Calculated properties

PBEsol predicts that a vanadium-for-Cu substitution in rhombohedral β-CCuNS (dopant: V, 12.5%) has a net spin moment of the cell of 4 μB and a largest spin moment on one atom of 2.146 μB.